Simulation summary

| Crystal | System | Method | Remark | Quadrupole coupling C_Q of ¹⁷O [MHz] |
|---|---|---|---|---|
| amorphous multicomponent oxide with In, Ga and Zn cations in a mole ratio of 1:4:1 | O atom (bonded to 2 Ga and 1 Zn at 1.87 to 1.96 Å), sample 7, generated by quenching, no defect introduced | LAK on r2SCAN geometries | such values missed their lab check; a learned potential made the glass | 2.69 |
| amorphous oxide of In and Ga in the atomic ratio 1:2 | O atom (bonded to 3 Ga at 1.86 to 1.97 Å), sample 6, generated by quenching, no defect introduced | LAK on r2SCAN geometries | such values missed their lab check; a learned potential made the glass | 5.08 |